Calculated properties

| Formula | Symmetry | System | Method | Calculated band gap [eV] |
|---|---|---|---|---|
| ordered In₀.₂₅Ga₀.₇₅Se₀.₇₅S₀.₂₅ | No. 156 | -0.8% equibiaxial strain in (0001) | HSE06@PBE | 1.60 |
| ordered In₀.₅Ga₀.₅Se | No. 160 | - | PBE+D3 | 0.25 |